First-principles data

Q: What does EAM (force field) give for Pd2Pt3 in I4/mmm (remark: without LO-TO splitting)?
A: The highest-frequency Γ mode without LO–TO splitting is 193 1/cm.

Q: What does PBE give for Li2HfMoO6 (lithium hafnium molybdenum oxide) in C2, No. 5 (-2.4% (010) biaxial strain, out-of-plane dimension fixed)?
A: The calculated smallest valence-to-conduction band gap at the same k-point is 2.658 eV.